## CoSb₂O₃Br₂ (2L)
r²SCAN+rVV10 results
remark: this method failed a lab check: normal stiffness
normal stiffness: 41.3 GPa/nm

## BaH₂(100) (Pnma) on a Ge₃N₄(10-10) (P31c) substrate
r²SCAN+rVV10 results
ideal work of separation: 1.76 J m⁻²
shortest interatomic distance across the interface: 1.57 angstrom
interface dipole: -1.14 eV

## Fm-3m Pd(111) on Pnma SnSe(100)
r²SCAN+rVV10 results
shortest interatomic distance across the interface: 2.56 angstrom
interface dipole: 1.38 eV

## MnPt(001) (P4/mmm) on a SrTiO₃(100) (Pm-3m) substrate
r²SCAN+rVV10 results
shortest interatomic distance across the interface: 1.98 angstrom

## ZrIr₃(110) (Pm-3m) on a La₂Zr₂O₇(110) (Fd-3m) substrate
r²SCAN+rVV10 results
remark: this method failed a lab check: work of separation
ideal work of separation: 1.50 J m⁻²

## TiN(100) (Fm-3m) on a Li₃P(0001) (P6₃/mmc) substrate
r²SCAN+rVV10 results
remark: this method failed a lab check: work of separation
ideal work of separation: 0.873 J m⁻²

## Cm ScAl3N4(010) [wurtzite (11-20)] on P63mc GaN(11-20)
r²SCAN+rVV10 with HSE06 band edges results
band offset VBM(film) − VBM(substrate): -0.679 eV
band offset CBM(film) − CBM(substrate): 1.16 eV

## (Gd,Nb)O_x-inserted amorphous SiO₂/HfO₂ (inserted cations: 75% Gd, 25% Nb)
DFT-r2SCAN results
remark: a learned potential made the glass
change in threshold voltage: -0.262 V
Δt (thickness added to the stack): 2.78 angstrom
formation energy E_f per cation (crystalline oxide reference): -0.185 eV

## Fm-3m Ag(110) on C2/c Nb2O5(001), fit 4
r²SCAN+rVV10 results
shortest interatomic distance across the interface: 2.25 angstrom
interface dipole: -0.874 eV

## Na(111) (Im-3m) on LuVO₄(110) (I4₁/amd)
r²SCAN+rVV10 with HSE06 band edges results
remark: this method failed a lab check: a barrier's change between two metals on one substrate
Schottky barrier to the conduction band: 0.401 eV
Schottky barrier to the valence band: 4.02 eV

## P63/mmc Ti2AlN(0001) on F-43m ZnSe(111)B, fit 2
r²SCAN+rVV10 results
shortest interatomic distance across the interface: 2.48 angstrom
interface dipole: -0.315 eV

## NbSe₂/single-layer MoSi₂N₄ junction
r²SCAN+rVV10 results
work per unit area to rigidly separate the interface: 0.305 J m⁻²
vertical distance between the monolayer and the surface: 3.36 angstrom
contact work function: 5.79 eV
shift of the vacuum level caused by the 2D overlayer: -0.378 eV

## K(110) (Im-3m) on BaWO₄(112) (I4₁/a)
r²SCAN+rVV10 with HSE06 band edges results
remark: this method failed a lab check: a barrier's change between two metals on one substrate
Schottky barrier to the conduction band: 0.416 eV
Schottky barrier to the valence band: 5.80 eV

## LiCo3Ga4 (Pmmm)
DFT-r2SCAN results
shear modulus G: 67 GPa
Young's modulus E: 172 GPa

## Si₃N₄(0001) (P6₃/m)/BeSe(111)A (F-43m) stack
r²SCAN+rVV10 with HSE06 band edges results
band offset VBM(film) − VBM(substrate): 0.164 eV
band offset CBM(film) − CBM(substrate): 2.62 eV

## Au(111) (Fm-3m) on a Cu₃NbS₄(110) (P-43m) substrate
r²SCAN+rVV10 results
shortest interatomic distance across the interface: 2.52 angstrom

## Ag(111) (Fm-3m) on IrF₃(0001) (R-3c)
r²SCAN+rVV10 with HSE06 band edges results
remark: this method failed a lab check: a barrier's change between two metals on one substrate
Schottky barrier to the conduction band: 1.98 eV
Schottky barrier to the valence band: 1.25 eV

## 2D heterostructure CaI₂/PtO₂
r²SCAN+rVV10 with HSE06 band edges results
remark: this method failed a lab check: barrier for holes
band offset VBM(bottom layer) − VBM(top layer): -1.11 eV

## RbCl(110) (Fm-3m) on a CuInSe₂(110) (I-42d) substrate
r²SCAN+rVV10 results
ideal work of separation: 0.365 J m⁻²
shortest interatomic distance across the interface: 2.56 angstrom
interface dipole: -1.88 eV

## R-3m Bi(01-12) on R-3 ZnSnF6(01-12)
r²SCAN+rVV10 results
shortest interatomic distance across the interface: 2.72 angstrom
interface dipole: -1.82 eV

## SiTe₂(0001) (P-3m1) on a Co₂B(101) (I4/mcm) substrate
r²SCAN+rVV10 results
ideal work of separation: 1.85 J m⁻²
shortest interatomic distance across the interface: 2.38 angstrom
contact potential difference Φ(film) − Φ(substrate): 0.346 eV

## R-3m Ba3V2O8(01-12) on Fd-3m Ge(110)
r²SCAN+rVV10 with HSE06 band edges results
band offset VBM(film) − VBM(substrate): -4.31 eV
band offset CBM(film) − CBM(substrate): 0.360 eV

## Sr₃Ti₂O₇(001) (I4/mmm) on a MgO(100) (Fm-3m) substrate
r²SCAN+rVV10 results
ideal work of separation: 0.565 J m⁻²
shortest interatomic distance across the interface: 2.19 angstrom
interface dipole: -0.989 eV

## Ag(100) (Fm-3m) on BeAl₂O₄(010) (Pnma)
r²SCAN+rVV10 with HSE06 band edges results
remark: this method failed a lab check: a barrier's change between two metals on one substrate
Schottky barrier to the conduction band: 3.80 eV
Schottky barrier to the valence band: 4.60 eV